Task: estimate the HSE06 result for Zn on Si's site next to Zn on Si's site in diamond cubic Si (space group Fd-3m) (charge 0, spin 1, about D3d symmetry, nucleus: Si with 4 Si at 2.35 to 2.36 Å, 5.87 Å from the atom with the most spin, mean of 12 alike) (remark: the ground state is unsure; probably depends on the cell's size; the isotropic part lacks core polarization).
Answer: ²⁹Si Fermi contact term -0.10 MHz and b(²⁹Si) (A∥ = a + 2b) -0.54 MHz